Within r2SCAN + Landauer transport, Ta on Ti sites of the (131) twin boundary in the C54 polymorph of TiSi₂ (1.37 solute atoms per nm², with a the shortest axis and c the longest) (remark: this method missed its lab check on pure metals' clean boundaries; the solute hardly binds there; the solute's site lies off the boundary plane; may not be converged) is found to have an excess specific resistance relative to the clean boundary of 0.040 fΩ m², a specific resistance of 1.98 fΩ m², a mean electron reflectivity of 55.3 % and a Landauer conductance per unit area of 0.2791 ×10¹⁵ S/m².
Within ωB97M-V/SMD//B3LYP-D4, Zn(OH)(H₂O)₂-TeH (solvent: water) (unreacted, with the bond to be attacked shown as a dash) is found to have a Zn-Te Wiberg bond order (bond to the leaving group) of 0.44, an IAO atomic charge at the Zn centre of 1.42 e, an intrinsic atomic orbital (IAO) charge of the departing tellurium of -0.66 e, an orbital energy of the HOMO of -8.039 eV and a lowest unoccupied MO energy (orbital may be spatially diffuse) of 0.614 eV.
the reaction cyclo[C(CH2CH3)(SiI3)CHCHCHCH]* → (EtCp)* + SiI3* on Co/Si-terminated CoSi2(110) was studied in RPBE//rev-vdW-DF2, where its TS energy vs. gas-phase reactant equals 1.49 eV.
a lone W adatom at a step of V(110) whose edge runs along a close-packed row was studied in RPBE (remark: the same calculation in r2SCAN+rVV10 missed its lab check on metal adatoms; the adatom is metastable, as it's lower once it enters or rearranges the surface; the program warned about an electronic state), where its ΔE_ads at the bottom of the step, from the free atom (negative for exothermic adsorption) equals -6.840 eV.
Within PBEsol, the band of the Ga-O stretch of O bonded to Ga and Mo (mixed with the Mo-O stretch of O bonded to Ga and Mo; the higher in wavenumber of 2 such; one mode per cell) at the reacting site after the step O-H* + O-MoO2Cl* → (O)2MoO2* + HCl (earlier: MoO2Cl2 binds at O-H and loses Cl as HCl) on amorphous InGaZnO₄ with a surface OH density of 6.9 nm⁻² (1.2 nm² supercell) (remark: one small patch, and a learned potential made the glass; the product may have lower forms) is found to have an average length of the stretching bonds of 1.825 Å.
The reaction O-H* + O-Mg(C5H5)* → (O)2Mg* + CpH (later ligand exchange; following O-H* + MgCp2 → O-Mg(C5H5)* + CpH; the grafted Mg is bonded to two O and one OH of the surface) on hydroxylated monoclinic HfO₂(001), with 7.6 bridging OH per nm² (1.06 nm² surface cell) was studied in r2SCAN+rVV10, where its q_Hirshfeld(reacting H) at the TS equals 0.07 e, its q_Hirshfeld(reacting Mg) at the TS equals 0.44 e, its highest occupied level of the slab relative to the vacuum level after the reaction and removal of any gaseous product equals -6.25 eV, its vacuum-aligned lowest empty level of the slab after reaction and purge of any gaseous product equals -2.14 eV and its change in outward dipole moment per cell from the pre-reaction to the post-reaction surface (any gaseous product removed) equals 0.61 e Å.
Within r2SCAN-D4//ωB97X-D3(BJ), the reactant complex of the gas-phase protolysis Rh(Me-amd)(CO)2 + HBr → RhBr(CO)2 + HMe-amd (singlet; HMe-amd: N,N'-dimethylacetamidine, Me-amd: N,N'-dimethylacetamidinate) (remark: not checked against measurements) is found to have an enthalpy at 298 K with respect to the infinitely separated reactants of -45.0 kJ/mol.
diamond (Fd-3m) with Sb on 1.56% of the C sites (2.8×10²¹ cm⁻³) (periodic array of neutral dopants, at the undoped r2SCAN lattice, no spin-orbit coupling) was studied in r²SCAN (remark: not checked against measurements), where its free-electron density normalized to the dopant density (n/N_dop) equals 1.
The band of the Mo-F stretch of F bonded to Al and Mo (the 3rd highest in wavenumber of 3 such; one mode per cell) at the reacting site after the step MoF6 → MoF5* + F* on pristine Al(111) slab (1.1 nm² supercell) was studied in r2SCAN+rVV10 (remark: not checked against measurements; the product may have lower forms), where its IR intensity per cell with the field normal to the surface equals 1.3 km/mol.
A complex of Si on the N site and Al substituting for Si in β-Si₃N₄ (3-coordinate N site, mean N–Si bond length 1.73 Å, spin-only moments 1 μB (charge +1) and 0 μB (charge 0)) was studied in HSE06 (remark: one charge is never the lowest (negative U); the pair isn't bound at some charges; such values missed their lab check), where its full width at half maximum of the emission band at 0 K for electron capture at charge +1 equals 0.60 eV and its full width at half maximum of the emission band at 0 K for hole capture at charge 0 equals 0.53 eV.
Within r2SCAN ΔSCF on r2SCAN+rVV10 geometries, a surface Si atom (bonded to 4 Ni and Si, and to P of the adsorbate; 0.1 Å above the adsorbate-free surface's top heavy atom; one of 2 alike) beside intact adsorbed PCl3 on pristine NiSi(010) in the Pnma setting with b as the smallest lattice parameter (0.89 nm⁻² coverage) (remark: its lab check passed, but had no case like this; the thin slab distorts; the surface is metastable, as it has a lower form; at best metastable, as a reacted form is lower) is found to have an EB(Si 2p3/2) (EF = 0, calibrated to one experimental line) of 99.39 eV, a Si 2p3/2 BE shift from the substrate signal of -0.17 eV, a Si 2p3/2 BE shift from the substrate line (initial-state part only) of -0.15 eV and a final-state component of the Si 2p3/2 CLS (referenced to the substrate line) of -0.02 eV.
The band of the umbrella of CH3 bonded to C (one mode per cell) at the reacting site after the step Pt(MeCp)Me3 → Pt(MeCp)Me2* + Me* on Ru(0001)-(2×2)-O (hcp hollow, 1/4 ML) (1.0 nm² supercell) was studied in r2SCAN+rVV10 (remark: such values missed their lab check in r2SCAN+rVV10; the product may have lower forms), where its harmonic frequency equals 1395 cm⁻¹.
A complex of an As-site vacancy and Be substituting for B in cubic BAs (F-43m, cubic) (charge 0, atom: Be with 3 As at 2.18 Å, part of the defect) was studied in r2SCAN ΔSCF (remark: such values missed their lab check, which had only other elements; one k-point can split like atoms by about 0.3 eV), where its Be 1s binding energy minus that of beryllium substituting for boron in charge state -1 equals 1.70 eV.
hexagonal GaN (P63mc) with B substituting for 2.78% of the Ga atoms (1.2×10²¹ cm⁻³) (non-SOC calculation, ordered array of neutral impurities, host at its undoped r2SCAN lattice constants) was studied in r²SCAN (remark: not checked against measurements), where its number of free charge carriers in the host bands per impurity atom equals 0.00.
A neutral N atom on Si's site in 2×1-reconstructed clean Si(001) surface at +3.0% biaxial in-plane strain (surface cell area 2.51 nm²) was studied in r2SCAN+rVV10 (remark: this method missed its lab check; a bare dimer is flat rather than buckled in some state; includes a rearrangement of the surface; on this stretched face a flat dimer may be lower; the dopant has lost some of that site's bonds), where its E_seg, 9th → 2nd layer (negative if favorable) equals -1.19 eV.
Within optB86b-vdW on r2SCAN geometries, Ge hopping between interstitial positions in Ti₂CN (I4₁/amd, tetragonal) (alloy with an ordered atomic arrangement) (remark: not checked against measurements) is found to have a migration energy along [100] of 2.12 eV, a migration barrier within the (001) plane of 3.00 eV, a barrier to long-range 3D migration of 3.14 eV, a dissolution energy of Ge at the rate-limiting saddle point (reference: bulk germanium) of 10.70 eV, an E_int − E_min, with E_int for the true interstitial and E_min for the lowest-energy form, on a host site of 1.40 eV and a diffusion barrier between interstitial sites, excluding paths that rest on a host atom's site of 0.72 eV.
The reaction Ge-O-H* + Ti(OMe)4 → Ge-O-Ti(OMe)3* + MeOH (next cycle's ligand exchange; following O-H* + GeCl4 → O-GeCl3* + HCl and then O-GeCl3* + H2O → O-GeCl2(OH)* + HCl and then O-GeCl2(OH)* + H2O → O-GeCl(OH)2* + HCl and then O-GeCl(OH)2* + H2O → O-Ge(OH)3* + HCl; the grafted Ge is bonded to one O of the surface) on α-cristobalite SiO₂(101) surface with 4.9 single silanol groups/nm² (1.63 nm² surface cell) was studied in HSE06-D3(BJ)//r2SCAN+rVV10 with a ωB97M-V cluster correction (remark: not checked against measurements), where its E_ads before reaction (negative = bound) equals -1.50 eV, its ΔE_rxn (separated reactants → separated products) equals -0.83 eV, its pre-desorption reaction energy E_rxn (vs. separated reactants) equals -1.49 eV and its desorption energy E_des of the gaseous product equals 0.66 eV.
the uptake of one C₆H₅NO₂ by aqueous [WO₃(OH)]⁻ to form [WO₂(C₆H₄NO₂)(OH)₂]⁻ (ligand, in any protonation state: picolinate) was studied in PBE0-D3(BJ)/SMD//B3LYP-D4 with no outer waters (remark: not checked against measurements, and ωB97M-V/SMD's mean absolute error on binding constants is 9.3 log units), where its decimal logarithm of the equilibrium constant K at 25 °C equals 2.9.
Within HSE06 (partly with r2SCAN force constants) + T-matrix and Boltzmann transport, interstitial Fe in wurtzite ZnO (q = +3, S = 5/2, without phonon–carrier scattering, orientational average) (remark: the same calculation in r2SCAN missed its lab check on dopants that give free carriers; the defect's scattering is probably a little low; leaves out scattering by the defect's spin or reorientation) is found to have a defect concentration for a 10% reduction in lattice thermal conductivity at 300 K of 3.3e+18 per cm³ and a defect concentration for a 50% reduction in lattice thermal conductivity at 300 K of 5.9e+19 per cm³.
Vanadium substituting for Al in 2H-AlN (charge 0, spin 1, about C3v symmetry, nucleus: V with 4 N at 1.96 to 2.01 Å, part of the defect and with the most spin) was studied in HSE06, where its atomic spin population (Voronoi partitioning) equals 1.853 electrons, its s contribution to the site's PAW-sphere spin magnetisation equals 0.013 electrons, its p-projected spin magnetization within the atom's PAW sphere equals 0.009 electrons and its Nd↑ − Nd↓ in the atom's PAW sphere equals 1.806 electrons.
Within HSE06, CH2 on Te's site in free-standing monolayer 2H-MoTe2 (remark: may be a broken-symmetry spin state; such sites, shapes and spins missed their lab check) is found to have an overall spin moment when the charge is -1 of 1 μ_B.
Within B3LYP-D4/C-PCM with no outer waters, [Pd(C₂O₄)₂]²⁻(aq) (square planar, singlet, ligand bound by 4 carboxyl O; ligand, in any protonation state: oxalate) is found to have a zero-point energy of 139.4 kJ/mol and a coordination number of Pd of 4.
Br₂ on clean monoclinic ZrO₂(-111) (associative (non-dissociative) adsorption at 0.75 nm⁻²) was studied in r2SCAN+rVV10 (remark: at best metastable, as a reacted form is lower in r2SCAN+rVV10), where its q_ads (Bader, net) equals -0.10 e and its vacuum-level change caused by the adsorbate equals -0.07 eV.
A complex of a Si-site vacancy and B substituting for C in 4H-SiC (P6₃mc, hexagonal) (on a hexagonal Si lattice site and a quasi-cubic C lattice site, total spin moment 2 μB in the -1 charge state and 1 μB in the -2 charge state) was studied in HISS (remark: the same atoms are lower as another defect; such values missed their lab check), where its Franck–Condon relaxation energy in charge state -1 after a vertical transition from charge state -2 equals 0.41 eV, its Huang–Rhys factor on the q = -1 potential energy surface, starting from the q = -2 structure equals 6.4, its effective phonon energy ħΩ in charge state -1, along the -1/-2 configuration coordinate equals 57 meV, its Franck–Condon relaxation energy in charge state -2 after a vertical transition from charge state -1 equals 0.44 eV, its Huang–Rhys factor on the q = -2 potential energy surface, starting from the q = -1 structure equals 6.4 and its effective phonon energy ħΩ in charge state -2, along the -1/-2 configuration coordinate equals 62 meV.